First-principles data

Calculations on the band of the symmetric N-C stretch of CH3 bonded to N (mixed with the rock of CH3 bonded to N; one mode per cell) at the reacting site after the step O-H* + Mo(NtBu)2(NMe2)2 → O-Mo(NtBu)2(NMe2)* + HNMe2 on low-cristobalite SiO2(101) (single-silanol coverage: 4.9 nm⁻²) (simulation cell of 1.6 nm²) with r²SCAN+rVV10 (remark: the product may have lower forms) yield a share of the named motion in the band of 67 %. Calculations on the band of the bend of OH bonded to Al (mixed with the Al-O stretch of OH bonded to Al; motion of the slab's own bonds; the higher in wavenumber of 2 such; one mode per cell) at the reacting site before the step O-H* + HfCl4 → O-HfCl3* + HCl on amorphous Al2O3 with 7.2 OH/nm² (simulation cell of 1.1 nm²) with r²SCAN+rVV10 (remark: one small patch, and a learned potential made the glass; other bonds also changed, which the equation doesn't show) yield a share of the named motion in the band of 37 %. With r²SCAN+rVV10, we obtain for the band of the skeletal bend at N bonded to two C and two W (mixed with the skeletal bend at W bonded to N and 10 W; the 3rd highest in wavenumber of 3 such; one mode per cell) at the reacting site after the step SiMe3(NMe2) → SiMe3* + NMe2* on uncovered (110) face of tungsten (simulation cell of 1.1 nm²) (remark: the product may have lower forms) a share of the named motion in the band of 55 %. Calculations on the band of the bend of CH bonded to two C and Ru (mixed with the C-C stretch of CH bonded to two C and Ru; the 2nd highest in wavenumber of 7 such; one mode per cell) at the reacting site after the step RuCp2 → C10H9Ru* + H* (RuCp2 dissociates at a C-H bond of a ring) on Ir(111), with a quarter layer of O in fcc hollows (2×2) (simulation cell of 1.0 nm²) with r²SCAN+rVV10 (remark: the product may have lower forms) yield a share of the named motion in the band of 61 %. Calculations on the band of the In-O stretch of OH bonded to Ga and In (mixed with the bend of OH bonded to Ga and In; one mode per cell) at the reacting site before the step O-H* + O-AlCl2* → (O)2AlCl* + HCl (earlier: AlCl3 monomer binds at O-H and loses Cl as HCl) on amorphous InGaZnO4 with 6.9 OH/nm² (simulation cell of 1.2 nm²) with r²SCAN+rVV10 (remark: one small patch, and a learned potential made the glass; other bonds also changed, which the equation doesn't show; less sure, as it couples to atoms that were held) yield a share of the named motion in the band of 55 %. With r²SCAN+rVV10, we obtain for the band of the wag of NH2 bonded to Hf and Si (one mode per cell) at the reacting site after the step N-Hf(NH2)(NMe2)2* + NH3 → N-Hf(NH2)2(NMe2)* + HNMe2 (earlier: Hf(NMe2)4 binds at N-H and loses NMe2 as HNMe2, then NH3 replaces the grafted group's NMe2 with NH2, releasing HNMe2) on β-Si3N4(0001) covered with NH2 (6.0 nm⁻²) and NH (6.0 nm⁻²) (simulation cell of 1.5 nm²) (remark: the product may have lower forms) a share of the named motion in the band of 70 %. Calculations on the band of the rock of NH2 bonded to Al (mixed with the Al-N stretch of NH2 bonded to Al; the lower in wavenumber of 2 such; 2 modes per cell) at the reacting site before the step N-H* + N-Hf(NH2)3* → (N)2Hf(NH2)2* + NH3 (earlier: HfCl4 binds at N-H and loses Cl as HCl, then NH3 replaces the grafted group's Cl with NH2, releasing HCl (three times)) on AlN(10-10) surface with each top-layer Al capped by one NH2 and each top-layer N by one H (simulation cell of 0.9 nm²) with r²SCAN+rVV10 yield a share of the named motion in the band of 47 %. Calculations on the band of the bend of OH bonded to Hf and Mo (mixed with the bend of OH bonded to two Hf; one mode per cell) at the reacting site after the step O-H* + MoO2Cl2 → O-MoO2Cl* + HCl on amorphous HfO2 with 6.7 OH/nm² (simulation cell of 1.2 nm²) with r²SCAN+rVV10 (remark: one small patch, and a learned potential made the glass; the product may have lower forms) yield a share of the named motion in the band of 58 %. Calculations on the band of the rock of CH3 bonded to Ga and Mo (the lower in wavenumber of 2 such; one mode per cell) at the reacting site after the step GaMe3 → GaMe2* + Me* on uncovered (110) face of molybdenum (simulation cell of 1.1 nm²) with r²SCAN+rVV10 (remark: the product may have lower forms) yield a share of the named motion in the band of 75 %. With r²SCAN+rVV10, we obtain for the band of the skeletal bend at CH bonded to two C and Ru (mixed with the antisymmetric Ru-C stretch of CH bonded to two C and Ru; 4 modes per cell) at the reacting site after the step RuCp2 → Ru(C5H5)* + C5H5* on Ru(0001), with a quarter layer of O in hcp hollows (2×2) (1.0 nm² cell) (remark: the product may have lower forms) a share of the named motion in the band of 73 %. Calculations on the band of the torsion of OH bonded to Si (mixed with the bend of OH bonded to Hf and Si; one mode per cell) at the reacting site after the step O-H* + HfCl4 → O-HfCl3* + HCl on 4H-SiC(0001) with one Si–OH bond at every outermost Si atom (simulation cell of 1.0 nm²) with r²SCAN+rVV10 (remark: an idealized termination; the product may have lower forms) yield a share of the named motion in the band of 59 %.